* amorphous SiO$_2$ surface at a coverage of 4.1 OH per nm², C atom (in C12H14Hf; bonded to 3 H and C; one of 2 alike) of the adsorbed product of the step O-H* + O-Hf(MeCp)2(OMe)* → (O)2Hf(MeCp)2* + MeOH (earlier: Hf(MeCp)2Me(OMe) binds at O-H and loses Me as CH4), surface concentration Γ = 0.69 nm⁻²: HSE06 ΔSCF on r²SCAN+rVV10 geometries (remark: its lab check passed, but had no case like this; one small patch, and a learned potential made the glass; the surface is metastable, as it has a lower form; the product may have lower forms) core-level C 1s binding energy (from the vacuum level of the adsorbate-free surface, calibrated to one measured line) 290.70 eV
* Ru(0001), with a quarter layer of O in hcp hollows (2×2), C atom (bonded to H, 2 C and Ru; one of 9 alike) of intact adsorbed RuCp2, coverage 0.99 per nm²: r²SCAN ΔSCF on r²SCAN+rVV10 geometries (remark: its lab check passed, but had no case like this; the hole is probably overscreened in this small cell; a charge-transfer final state, so the main line may lie higher) core-level C 1s binding energy (from the Fermi level, calibrated to one measured line) 284.85 eV